Calculated properties

Fe3Co (I4/mmm) / DFT (r2SCAN) / mean Bader charge (Fe): 0.09 e / mean Bader charge (Co): -0.26 e
orthorhombic Cu2HgSiS4 (Pmn2_1) / DFT (r2SCAN) / mean Bader charge (Cu): 0.55 e / mean Bader charge (Hg): 0.61 e / mean Bader charge (Si): 2.62 e / mean Bader charge (S): -1.08 e
rhombohedral Ca2MgNi16 (R3m) / DFT (r2SCAN) / mean Bader charge (Ca): 1.36 e / mean Bader charge (Mg): 1.59 e / mean Bader charge (Ni): -0.27 e
rhombohedral TlAsS2O8 (R-3) / DFT (r2SCAN) / mean Bader charge (Tl): 0.89 e / mean Bader charge (As): 1.96 e / mean Bader charge (S): 4.05 e / mean Bader charge (O): -1.37 e
monoclinic Rb2K2RhO4 (C2/m) / DFT (r2SCAN) / mean Bader charge (Rb): 0.82 e / mean Bader charge (K): 0.82 e / mean Bader charge (Rh): 1.26 e / mean Bader charge (O): -1.14 e
rhombohedral RbCmPo2 (R-3m) / r2SCAN+rVV10 / mean Bader charge (Rb): 0.76 e / mean Bader charge (Cm): 1.59 e / mean Bader charge (Po): -1.18 e
rhombohedral MgGa2Te4 (R-3m) / r2SCAN+rVV10 / mean Bader charge (Mg): 1.64 e / mean Bader charge (Ga): 0.70 e / mean Bader charge (Te): -0.76 e
trigonal AgCdGaF6 (P-31c) / DFT (r2SCAN) / mean Bader charge (Ag): 0.83 e / mean Bader charge (Cd): 1.52 e / mean Bader charge (Ga): 2.19 e / mean Bader charge (F): -0.76 e
orthorhombic Ba4PtZn3 (Pmm2) / DFT (r2SCAN) / mean Bader charge (Ba): 1.04 e / mean Bader charge (Pt): -1.65 e / mean Bader charge (Zn): -0.84 e
hexagonal Zr6PdSb2 (P-62m) / DFT (r2SCAN) / mean Bader charge (Zr): 1.01 e / mean Bader charge (Pd): -2.34 e / mean Bader charge (Sb): -1.86 e
orthorhombic RuBrCl2 (Ama2) / r2SCAN+rVV10 / mean Bader charge (Ru): 1.03 e / mean Bader charge (Br): -0.24 e / mean Bader charge (Cl): -0.40 e
monoclinic In2Sn2Se5 (C2/m) / r2SCAN+rVV10 / mean Bader charge (In): 1.12 e / mean Bader charge (Sn): 0.97 e / mean Bader charge (Se): -0.83 e
triclinic Rh2Pd3Pt2 (P-1) / DFT (r2SCAN) / mean Bader charge (Rh): 0.18 e / mean Bader charge (Pd): 0.03 e / mean Bader charge (Pt): -0.22 e
orthorhombic Cs3OCl (Pnma) / r2SCAN+rVV10 / mean Bader charge (Cs): 0.77 e / mean Bader charge (O): -1.44 e / mean Bader charge (Cl): -0.86 e
orthorhombic CaSi6N8 (Imm2) / DFT (r2SCAN) / mean Bader charge (Ca): 1.64 e / mean Bader charge (Si): 2.93 e / mean Bader charge (N): -2.40 e
tetragonal Hf4ZrRu5 (P4/mmm) / DFT (r2SCAN) / mean Bader charge (Hf): 1.58 e / mean Bader charge (Zr): 1.56 e / mean Bader charge (Ru): -1.58 e
K2CoS2 (Ibam) / r2SCAN+rVV10 / mean Bader charge (K): 0.80 e / mean Bader charge (Co): 0.83 e / mean Bader charge (S): -1.22 e
cubic ScTaRuIr (F-43m) / DFT (r2SCAN) / mean Bader charge (Sc): 1.58 e / mean Bader charge (Ta): 1.31 e / mean Bader charge (Ru): -1.06 e / mean Bader charge (Ir): -1.83 e
orthorhombic AuInZrTe3 (Cmcm) / r2SCAN+rVV10 / mean Bader charge (Au): -0.48 e / mean Bader charge (In): 0.59 e / mean Bader charge (Zr): 1.75 e / mean Bader charge (Te): -0.62 e
orthorhombic Ti2Ta3Al3 (Pmmm) / DFT (r2SCAN) / mean Bader charge (Ti): 1.03 e / mean Bader charge (Ta): -0.48 e / mean Bader charge (Al): -0.21 e
YMgSb (I4/mmm) / r2SCAN+rVV10 / mean Bader charge (Y): 1.49 e / mean Bader charge (Mg): 1.03 e / mean Bader charge (Sb): -2.52 e
orthorhombic Sc2ZnAl5 (Pbam) / DFT (r2SCAN) / mean Bader charge (Sc): 1.29 e / mean Bader charge (Zn): -0.81 e / mean Bader charge (Al): -0.35 e
monoclinic Zr3Zn2Ga4 (C2/m) / DFT (r2SCAN) / mean Bader charge (Zr): 1.33 e / mean Bader charge (Zn): -0.48 e / mean Bader charge (Ga): -0.76 e
orthorhombic Zr8MoSn2 (Immm) / DFT (r2SCAN) / mean Bader charge (Zr): 0.66 e / mean Bader charge (Mo): -1.86 e / mean Bader charge (Sn): -1.72 e
TlCaRhF6 (Imma) / DFT (r2SCAN) / mean Bader charge (Tl): 0.90 e / mean Bader charge (Ca): 1.68 e / mean Bader charge (Rh): 1.69 e / mean Bader charge (F): -0.71 e
tetragonal Sc5NS4 (I4/m) / DFT (r2SCAN) / mean Bader charge (Sc): 1.65 e / mean Bader charge (N): -2.03 e / mean Bader charge (S): -1.55 e
orthorhombic HgZnS2 (Pmn2_1) / DFT (r2SCAN) / mean Bader charge (Hg): 0.60 e / mean Bader charge (Zn): 0.98 e / mean Bader charge (S): -0.79 e
hexagonal NdGa2 (P6/mmm) / DFT (r2SCAN) / mean Bader charge (Nd): 1.47 e / mean Bader charge (Ga): -0.74 e
orthorhombic strontium metasilicate (SrSiO3) (P2_12_12_1) / DFT (r2SCAN) / mean Bader charge (Sr): 1.68 e / mean Bader charge (Si): 3.30 e / mean Bader charge (O): -1.66 e
Na2B2S7 (C2/c) / DFT (r2SCAN) / mean Bader charge (Na): 0.89 e / mean Bader charge (B): 1.66 e / mean Bader charge (S): -0.73 e
tetragonal CrPt12Al3 (P4/mmm) / DFT (r2SCAN) / mean Bader charge (Cr): 1.19 e / mean Bader charge (Pt): -0.64 e / mean Bader charge (Al): 2.17 e
tetragonal MgNi2Al2 (P4/mbm) / DFT (r2SCAN) / mean Bader charge (Mg): 1.54 e / mean Bader charge (Ni): -2.26 e / mean Bader charge (Al): 1.49 e